{"formula": "amorphous In-Zn oxide (In:Zn = 1:2)", "case": "In atom (with a share of the trapped electrons; neighbours O at 2.13, 2.14, 2.25 and 2.31 Å; nearest metal In at 3.00 Å; 4.82 Å from the defect) at an O vacancy holding one H (charge -1; as H on metal; the missing O was bonded to 2 In and 2 Zn; nearest metals Zn at 1.9 Å, Zn at 2.0 Å, In at 2.2 Å, In at 2.4 Å and Zn at 3.3 Å)", "xc": "r²SCAN", "remark": "not checked against measurements; a learned potential made the glass; it may ionize in a larger cell; metals trap two of the electrons, and in HSE06 such forms are almost never as stable as charge +1; without the cell's charged background, about 0.2 eV higher per unit of positive charge; with the core hole its sign may differ", "In 1s binding energy shift in the initial-state approximation, relative to the In mean in the pristine film [eV]": 0.22, "defect-induced initial-state shift in the In 1s binding energy of the same atom [eV]": 0.06}
{"formula": "(110) surface of molybdenum with a 2×1 superstructure of oxygen in threefold hollows at half-monolayer coverage", "case": "C atom (bonded to 3 H and S) of intact adsorbed MeSO3H, areal coverage of 0.89 per square nanometer", "xc": "r2SCAN ΔSCF on r2SCAN+rVV10 geometries", "remark": "its lab check passed, but had no case like this; at best metastable, as a reacted form is lower", "C 1s BE (vs. EF, one-point calibration to experiment) [eV]": 285.79}
{"formula": "an isolated pair of neutral Cr and Ba atoms", "case": "lowest electronic state found, classical scattering by the repulsive part of the potential, Ba striking Cr at rest, by laboratory energy", "xc": "scalar-relativistic r2SCAN", "remark": "not checked against measurements", "nuclear contribution to the stopping cross section at 364 eV [eV Å²]": 644, "nuclear contribution to the stopping cross section at 1092 eV [eV Å²]": 1210, "nuclear contribution to the stopping cross section at 3641 eV [eV Å²]": 2160, "nuclear contribution to the stopping cross section at 10923 eV [eV Å²]": 3410}
{"formula": "single O2 molecule in an interstitial position in low-density (5.53 g/cm³) amorphous InGaZnO4", "case": "site bordering a void, geometry at charge 0: spin-triplet O2, one O without metal bonds, the other with d(O–Zn) = 2.38 Å", "xc": "r²SCAN", "remark": "a learned potential made the glass; not checked against measurements, and a related check on crystals missed; one site in one model; in a larger cell the conduction band may take its electrons", "effective two-electron correlation energy (U_eff) [eV]": 0.25}